When monoclinic ZrF4 (zirconium tetrafluoride) (P21/c) is calculated with optB88-vdW//rev-vdW-DF2 (remark: not checked against measurements), the G_f at 200 °C vs. solid Zr and F2 gas at 1 bar (harmonic) is -3.591 eV per atom, the G_f at 300 °C vs. solid Zr and F2 gas at 1 bar (harmonic) is -3.524 eV per atom and the G_f at 400 °C vs. solid Zr and F2 gas at 1 bar (harmonic) is -3.457 eV per atom. When the reaction Zn* + 2 Cl* + 2 HCOOH(g) → Zn vacancy + Zn(HCOO)2(g) + 2 HCl(g) at a top Zn atom (originally bonded to 4 Cl) on (100)-oriented δ-ZnCl2 surface (surface area of 1.82 nm² per cell) is calculated with ωB97M-V//r2SCAN+rVV10 (remark: r2SCAN+rVV10 missed its lab check on which materials etch), the energy of the overall reaction per atom removed is 3.36 eV. When In segregated at the Σ9 (221)[1-10] symmetric tilt grain boundary in fcc Cu (solute swapped for a Cu atom 3.4 Å from the plane of the boundary, one per 0.77 nm² of boundary area) is calculated with DFT-r2SCAN (remark: this method missed its lab check), the solute binding energy relative to a substitutional site in bulk Cu, negative if bound is -0.04 eV. When the aqueous complexation reaction [Cu(H2O)6]2+ + C3H4N2 = [Cu(C3H4N2)(H2O)5]2+ + H2O (ligand, in any protonation state: pyrazole) is calculated with LC-ωPBE-D3(BJ)/SMD//B3LYP-D4 with no outer waters (remark: the same calculation in ωB97M-V/SMD missed its lab check; the method's mean absolute error on like measurements is 8.8 log units), the log10 of the complex formation constant at 25 °C is 5.8.